First-principles data

[HSE] C vacancy with 4 N in place of 4 Si beside it near the interface of SiO2 on the polar faces of 4H-SiC, 3.8 Å into the 4H-SiC from its (0001) silicon-face interface with SiO₂ (interface 1) (remark: one site in one model; shallow levels aren't counted; includes a wider rearrangement of the stack): equilibrium defect charge at E_F − E_V = 0, referenced to the 4H-SiC valence band = 3 e, equilibrium defect charge with E_F aligned to the bottom of the conduction band of 4H-SiC = -1 e